- anatase TiO2 with 2 Ga for Ti and 2 Cl for O in 8 formula units, lowest arrangement found, stress-free, space group P21, the ideal anatase cell's axes a ≤ b: PBEsol on r²SCAN+rVV10 geometries (remark: this method missed its lab check; the anatase cell is probably only metastable) optical dielectric constant along the a axis 5.67, clamped-ion permittivity along the b axis 5.67, electronic (ion-clamped) permittivity along c 5.11
- rutile TiO2 with 2 In for Ti and 2 Ta for Ti in 8 formula units, lowest arrangement found, stress-free, space group Ima2, the ideal rutile cell's axes a ≤ b: PBEsol on r²SCAN+rVV10 geometries (remark: this method missed its lab check) optical dielectric constant along the a axis 6.00, clamped-ion permittivity along the b axis 6.00, electronic (ion-clamped) permittivity along c 6.69
- (Ga, P) co-doped rutile TiO2 with 1 Ga and 1 P on Ti sites in 8 formula units, lowest arrangement found, stress-free, space group Cm, the ideal rutile cell's axes a ≤ b: PBEsol on r²SCAN+rVV10 geometries (remark: this method missed its lab check; functionals give different space groups) optical dielectric constant along the a axis 6.13, clamped-ion permittivity along the b axis 6.13, electronic (ion-clamped) permittivity along c 7.45
- perovskite GdScO3, stress-free, space group Pnma, pseudocubic axes a ≤ b ≤ c: r²SCAN+rVV10 (remark: not checked against measurements; from finite fields, so perhaps 2-3% low) optical dielectric constant along the a axis 4.27, clamped-ion permittivity along the b axis 4.50, electronic (ion-clamped) permittivity along c 4.50
- (001)-oriented TiO2/HfO2 superlattice in the rutile structure, 2 and 2 cation planes in turn, stress-free, space group P-421m, the ideal rutile cell's axes a ≤ b: LDA (remark: the same calculation in PBEsol on the r2SCAN+rVV10 structure missed its lab check; functionals give different space groups) optical dielectric constant along the a axis 5.93, clamped-ion permittivity along the b axis 5.93, electronic (ion-clamped) permittivity along c 6.64
- cell of 16 MgO formula units in the NaCl structure with 1 Be substituting for Mg, (111) film clamped to the lattice of VN, space group Cm, pseudocubic axes a ≤ b ≤ c: PBEsol on r²SCAN+rVV10 geometries (remark: this method missed its lab check) optical dielectric constant along the a axis 3.15, clamped-ion permittivity along the b axis 3.15, electronic (ion-clamped) permittivity along c 3.16
- anatase TiO2 supercell of 12 formula units with 2 Ti replaced by Lu and 1 O vacancy, lowest arrangement found, stress-free, space group P1, the ideal anatase cell's axes a ≤ b: PBEsol on r²SCAN+rVV10 geometries (remark: this method missed its lab check) optical dielectric constant along the a axis 5.84, clamped-ion permittivity along the b axis 5.33, electronic (ion-clamped) permittivity along c 5.36
- (La + F)-doped rutile TiO2 (16-f.u. cell, 1 Ti replaced with La, 1 O replaced with F), lowest arrangement found, stress-free, space group Cm, the ideal rutile cell's axes a ≤ b: PBEsol (remark: the same calculation in PBEsol on the r2SCAN+rVV10 structure missed its lab check; the rutile cell is partly reconstructed; the rutile cell can't hold a distortion that may lower it) optical dielectric constant along the a axis 6.51, clamped-ion permittivity along the b axis 6.60, electronic (ion-clamped) permittivity along c 7.73
- (001)-oriented rock-salt SrO/BaO superlattice, 3 and 1 cation planes in turn, stress-free, space group P4/mmm, pseudocubic axes a ≤ b: PBEsol (remark: the same calculation in PBEsol on the r2SCAN+rVV10 structure missed its lab check) optical dielectric constant along the a axis 3.99, clamped-ion permittivity along the b axis 3.99, electronic (ion-clamped) permittivity along c 3.97
- rutile phase of TiO2, (111) film at 0% biaxial strain, space group P42/mnm, the ideal rutile cell's axes a ≤ b: PBEsol on r²SCAN+rVV10 geometries (remark: this method missed its lab check) optical dielectric constant along the a axis 7.40, clamped-ion permittivity along the b axis 7.40, electronic (ion-clamped) permittivity along c 8.86
- anatase TiO2 with 2 In for Ti and 1 O vacancy in 8 formula units, lowest arrangement found, stress-free, space group P1, the ideal anatase cell's axes a ≤ b: PBEsol (remark: the same calculation in PBEsol on the r2SCAN+rVV10 structure missed its lab check; the anatase cell is probably only metastable; the anatase cell is partly reconstructed) optical dielectric constant along the a axis 5.30, clamped-ion permittivity along the b axis 5.21, electronic (ion-clamped) permittivity along c 5.39
- Y-substituted rutile TiO2 (8-f.u. supercell, 2 Y_Ti, 1 oxygen vacancy), lowest arrangement found, (110) film at +2% biaxial strain, space group Imm2, the ideal rutile cell's axes a ≤ b: PBEsol (remark: the same calculation in PBEsol on the r2SCAN+rVV10 structure missed its lab check; for one orientation of the dopants) optical dielectric constant along the a axis 5.46, clamped-ion permittivity along the b axis 5.46, electronic (ion-clamped) permittivity along c 6.02
- anatase TiO2:Sn (1 Sn_Ti per 8 f.u.), stress-free, space group P-42m, the ideal anatase cell's axes a ≤ b: PBEsol (remark: the same calculation in PBEsol on the r2SCAN+rVV10 structure missed its lab check) optical dielectric constant along the a axis 6.38, clamped-ion permittivity along the b axis 6.38, electronic (ion-clamped) permittivity along c 5.94
- Ruddlesden-Popper Sr3Ti2O7 supercell (2 f.u.) in which Zr replaces 2 of the Ti atoms, lowest arrangement found, stress-free, space group P21/m, the ideal Ruddlesden-Popper cell's axes a ≤ b: r²SCAN+rVV10 (remark: not checked against measurements; its symmetry isn't settled; from finite fields, so perhaps 2-3% low) optical dielectric constant along the a axis 4.42, clamped-ion permittivity along the b axis 4.42, electronic (ion-clamped) permittivity along c 4.36
- (Al + F)-doped rutile TiO2 (8-f.u. cell, 1 Ti replaced with Al, 1 O replaced with F), lowest arrangement found, (001) film at 0% biaxial strain, space group Cm, the ideal rutile cell's axes a ≤ b: PBEsol on r²SCAN+rVV10 geometries (remark: this method missed its lab check) optical dielectric constant along the a axis 6.31, clamped-ion permittivity along the b axis 6.31, electronic (ion-clamped) permittivity along c 7.38
- Ca-doped rutile TiO2 with 1 Ca replacing Ti and 2 interstitial H per 16 formula units, lowest arrangement found, stress-free, space group P1, the ideal rutile cell's axes a ≤ b: PBEsol (remark: the same calculation in PBEsol on the r2SCAN+rVV10 structure missed its lab check; the rutile cell can't hold a distortion that may lower it) optical dielectric constant along the a axis 6.62, clamped-ion permittivity along the b axis 6.63, electronic (ion-clamped) permittivity along c 7.70